{"formula": "cubic LaPbAlZrO₆", "sg": "F-43m, cubic", "xc": "r2SCAN", "remark": "doubtful", "average electron effective mass [m₀]": 0.86}
{"formula": "LiPb2O6I", "sg": "Fm-3m", "case": "+3% biaxial strain in the (111) plane, other dimensions held", "xc": "AM05", "average electron effective mass [m₀]": 0.89}
{"formula": "monoclinic YScAl₄N₆", "sg": "Cm, monoclinic", "case": "(001) plane strained biaxially by +1.5%, remaining dimensions unchanged", "xc": "SCAN", "average electron effective mass [m₀]": 0.46}
{"formula": "GaScBN3", "sg": "Amm2", "xc": "LDA", "average electron effective mass [m₀]": 0.43}